First-principles data

When Ag13Cd3 in #38 is calculated with r2SCAN+D4, the formation energy is 0.0 eV per atom.

We ran r²SCAN on Nb2Cr2C3 in #63 and found that its formation energy is -0.2 eV per atom.

When AlTi2O5 in Cmcm (no spin) is calculated with r²SCAN, the formation energy is -3.2 eV per atom.

When Mg3Cr2O7 in #36 is calculated with r2SCAN+U, the formation energy is -2.5 eV per atom.